Calculated properties

AlBNAs in P$\bar{6}$m2 / rVV10 (remark: doubtful: it relaxed to a cell whose proportions differ from the given one's by over 8%) / ΔE$_{f}$ -0.25 eV/atom
Ca$_{3}$CdCu$_{2}$O$_{6}$ in P2/m / r2SCAN / ΔE$_{f}$ -1.96 eV/atom
MnNiCl4 in Cmmm / PBE / ΔE$_{f}$ -0.85 eV/atom
ordered Sn$_{0.5}$Si$_{0.5}$C in P3m1 / LDA / ΔE$_{f}$ 0.45 eV/atom
NaLiTaNbO6 in R3 / PW91 / ΔE$_{f}$ -2.70 eV/atom
vanadium disulfide in P$\bar{3}$m1 / r2SCAN+rVV10 (remark: doubtful: it includes the strain energy of another functional's geometry) / ΔE$_{f}$ -1.05 eV/atom
HfNb2TiC4 in R3m / PBEsol / ΔE$_{f}$ -0.81 eV/atom
Hf$_{2}$Zr$_{2}$C$_{3}$N in R3m / LDA / ΔE$_{f}$ -1.42 eV/atom